Computed values

- bare GaAs(110), etch step *GaCl + HCl(g) → *GaCl-Cl + H (on 1 As), where Cl is shared with Ga (HCl splitting its H-Cl bond; once the site has reacted with 1 HCl), 1.35 nm² cell: r2SCAN+rVV10 (remark: the molecule first splits at other atoms; the saddle covers only a later part of the step) zero-point correction to the activation barrier (from the start of the path) -0.01 eV, zero-point energy correction to the TS energy with respect to the isolated reactants 0.05 eV
- pristine (100) facet of MgO, one impact of a neutral 15 eV Ar atom, incident along the normal, aimed at a point 0.1 Å from the highest atom, which is O, on a line that passes 0.09 Å from O at the top and 0.10 Å from Mg 2.1 Å below the top, slab at 0 K, at the moment of the greatest force on the projectile: r2SCAN molecular dynamics (remark: the total energy wasn't well conserved; one trajectory, not a mean) kinetic energy of the projectile 6.26 eV
- c-In2O3, substitutional B impurity at the In site (B_In), on the 24d site with 6 O neighbours at a mean 2.19 Å: r²SCAN (remark: this charge state isn't settled) B–O nearest-neighbour bond length for charge +4 1.39 angstrom, displacement of B from the lattice site in charge state +4 1.02 angstrom
- the reaction SiH3N(CH3)2* → N(CH3)2* + SiH3* on Si-terminated Mo3Si(110) precovered with 3.7 PF3 per nm², 1.35 nm² cell: optB88-vdW//rev-vdW-DF2 (remark: the same calculation in rev-vdW-DF2 missed its lab check on clean surfaces' barriers; the layer rearranges into a higher form than its reference, and a lower one may exist) E_a from the adsorbed reactant 1.29 eV
- substitutional H at the Pt site 4.0 Å below the Si-terminated PtSi(011) surface, axes b < a < c, H sits at the side of the vacancy, whose formation is included: rev-vdW-DF2 H z-coordinate relative to the top atoms of the clean slab (positive towards vacuum) -3.91 angstrom, off-site displacement of H 1.09 angstrom, shortest H–Si distance 1.64 angstrom, q_Bader(H) -0.66 e, maximum host-atom displacement 0.19 angstrom
- the reaction SiH2I2* → SiH2I* + I* on Si-terminated CoSi2(111) precovered with 5.4 Co per nm², 1.12 nm² cell: harmonic transition-state theory on r2SCAN+rVV10//rev-vdW-DF2 (remark: the same calculation in rev-vdW-DF2 missed its lab check on clean surfaces' barriers; may include the slab's own magnetism; the saddle has no imaginary mode on a rigid slab; the barrier may be too low, as DFT didn't follow the whole path; an earlier saddle may be higher) common logarithm of the rate constant of the back reaction in s⁻¹ per site, at 300 °C and unit coverages -2.7
- hydroxylated α-cristobalite SiO2(101) (single silanols, 4.9 OH/nm²), band of the O-H stretch of OH bonded to Hf (one mode per cell) at the reacting site after the step Hf-O-H* + TiCl4 → Hf-O-TiCl3* + HCl (earlier: HfCl4 binds at O-H and loses Cl as HCl, then H2O replaces the grafted group's Cl with OH, releasing HCl (three times)), 1.6 nm² cell: GGA-PBEsol (remark: not checked against measurements; the product may have lower forms; rough, from few k-points) infrared intensity per cell, sum of the two in-plane polarizations 170 km/mol
- non-crystalline In-Ga oxide of metal composition In:Ga = 1:1, O atom (neighbours Ga at 1.88 Å (which has 4 O), In at 2.10 Å (6 O), In at 2.13 Å (4 O); 3.15 Å from the defect) at an O vacancy holding one H (charge -1; as H on metal; the missing O was bonded to 2 In and 2 Ga; nearest metals Ga at 2.3 Å, In at 2.3 Å, Ga at 2.5 Å, In at 2.7 Å and Ga at 2.8 Å): r²SCAN (remark: not checked against measurements; a learned potential made the glass; it may ionize in a larger cell; metals trap two of the electrons, and in HSE06 such forms are almost never as stable as charge +1; without the cell's charged background, about 0.2 eV higher per unit of positive charge; with the core hole its sign may differ) initial-state chemical shift of the O 1s binding energy from its mean in the defect-free film -0.70 eV, initial-state chemical shift of the O 1s XPS binding energy from the same atom's defect-free value -0.49 eV
- clean TiN(100) slab, F atom (bonded to Si, and to Ti of the surface; one of 2 alike) of intact adsorbed SiF2, coverage 0.86 per nm²: PBEsol ΔSCF on r2SCAN+rVV10 geometries (remark: its lab check passed, but had no case like this) F 1s BE (vs. E_F, one-point calibration to experiment) 686.07 eV
- zincite (ZnO), Mg–Li defect pair (Mg_Zn–Li_i), charge +1, Cs symmetry, atom: the defect's Li, with 3 O and 6 Zn as neighbours: r²SCAN Einstein wavenumber ν̃_E in the stiffest direction with the remaining atoms held fixed 512 cm^-1, middle principal Einstein frequency of the atom with the rest of the lattice held fixed 505 cm^-1, single-atom vibrational frequency in the softest direction with all other atoms frozen 422 cm^-1
- Me-amd adsorbed on Al/Ru-terminated RuAl(110), Me-amd: N,N'-dimethylacetamidinate: optB88-vdW//rev-vdW-DF2 (remark: the same calculation in rev-vdW-DF2 missed its lab check) ΔE_form with CH4, NH3 and H2 gases as the energy reference 2.71 eV
- one P atom on free-standing monolayer h-BN with a six-atom hole (one ring): rev-vdW-DF2 on r2SCAN+rVV10 geometries (remark: barely checked against measurements) binding energy E_b at the lowest-energy site (with respect to the isolated atom, positive for binding) 5.66 eV, change in adsorption energy from the pristine sheet to the deepest site, negative if more strongly bound -5.50 eV
- an N vacancy near the interface of Si2N2O on Si(001), 0.2 Å into the Si from interface 1: HSE06 (remark: one site in one model; shallow levels aren't counted; the defect moves or rebonds away from this site) preferred charge state for a Fermi level at the Si valence-band edge 1 e, defect charge state with the Fermi level at the Si conduction band edge -1 e
- SiHCl3* → SiCl3* + H* elementary reaction on Si-terminated ZrSi2 ((021) facet, axes c < a < b): harmonic transition-state theory on optB88-vdW//rev-vdW-DF2 (remark: the same calculation in rev-vdW-DF2 missed its lab check on barriers) log10 of the forward rate coefficient in s⁻¹ at 200 °C 10.0, log10 of the forward rate coefficient in s⁻¹ at 300 °C 10.4, log10 of the forward rate coefficient in s⁻¹ at 400 °C 10.6, common logarithm of the rate constant of the back reaction in s⁻¹ per site, at 300 °C and unit coverages 0.1, log10 of the reactive uptake coefficient per gas-surface collision at T = 300 °C -1.8
- bare Ir(111) surface, ordered monolayer of the alcohol C8H18O (R-OH → RO* + ½ H2, R = octyl), 5.24 molecules per nm², 1 per cell: r2SCAN+rVV10 on rev-vdW-DF2 geometries (remark: not checked against measurements) substrate workfunction (WF) before SAM deposition 5.64 eV
- hydroxyl-terminated beta-Ga2O3 (010) surface carrying 5.8 OH/nm² at terminal sites and 5.8 OH/nm² at bridging sites, C atom (in C2H5Ga; bonded to 2 H, C and Ga) of the adsorbed product of the step O-H* + O-GaEt2* → (O)2GaEt* + C2H6 (earlier: GaEt3 binds at O-H and loses Et as C2H6), coverage 0.73 per nm²: PBEsol ΔSCF on r2SCAN+rVV10 geometries (remark: its lab check passed, but had no case like this; the product may have lower forms) E_B(C 1s) (adsorbate-free surface E_vac = 0, calibrated to one experimental line) 288.68 eV